According to rVV10, AlW₄C₂As (P6̄m2) (remark: doubtful: it includes the strain energy of another functional's geometry) has an energy of formation of 0.22 eV per atom.
At the r2SCAN+D3(BJ)-ATM level, Zn₂Mg₂OTe₃ (Cm) (remark: doubtful: it includes the strain energy of another functional's geometry) shows an energy of formation of -0.97 eV per atom.